First-principles data

compound & symmetry & theory & density of electronic states at ε_F [per eV per atom] \\
\hline
MgCu5Ga2 & No. 123 & r2SCAN & 0.24 \\
Cu3InCr8S16 & No. 160 & r2SCAN & 0.29 \\
Li2PaPuSe4 & P2/m & r2SCAN & 0.36 \\
RhPd2PtGe2 & No. 26 & r2SCAN & 0.24 \\
VCr2Ni9 & No. 123 & r2SCAN & 0.62 \\
ZrMnNi & No. 74 & r2SCAN & 0.73 \\
CaCu6As4 & No. 139 & r2SCAN & 0.30 \\
YPdPt & Cmcm & r2SCAN & 0.29 \\
Sr3Ir3Zn & No. 63 & r2SCAN & 0.54 \\
Ca5Sn3 & I4/mcm & r2SCAN & 0.74 \\
ZnPdGaO4 & No. 12 & r2SCAN & 0.034 \\
ZrTi2Rh3 & P4/mmm & r2SCAN & 0.67 \\
W3Mo & No. 225 & r2SCAN & 0.45 \\
PdPt6Al & No. 123 & r2SCAN & 0.89 \\
Mg2Fe3As & No. 166 & r2SCAN & 0.79 \\
RuRh7Pt4 & No. 164 & r2SCAN & 1.37 \\
SrAu2Si2 & No. 139 & r2SCAN & 0.41 \\
La6Mg2FeCo & No. 160 & r2SCAN & 1.11 \\
SrNiSb & No. 12 & r2SCAN+rVV10 & 0.66 \\
YbP5 & No. 4 & r2SCAN & 0.41 \\
MnRhAsO6 & No. 163 & r2SCAN+U & 0.41 \\
Ca3Rh2Zn3 & Cmcm & r2SCAN & 0.45 \\
Sc2WSi2 & P4/mbm & r2SCAN & 0.49 \\
SrAgGa2 & R-3m & r2SCAN & 0.44 \\
Gd3Pt4 & R-3 & r2SCAN & 0.36 \\
Ag2Au2Zn7 & No. 44 & r2SCAN & 0.21 \\
Y5BiS4 & No. 12 & r2SCAN & 0.45 \\
ZrIrIn & No. 189 & r2SCAN & 0.29 \\
Ni4Al3Si & No. 146 & r2SCAN & 0.24 \\
Pd8Al2Bi & Cm & r2SCAN & 0.41 \\
CrPd7Cu4 & No. 12 & r2SCAN & 0.57 \\
CuSb2 & No. 58 & r2SCAN & 0.42 \\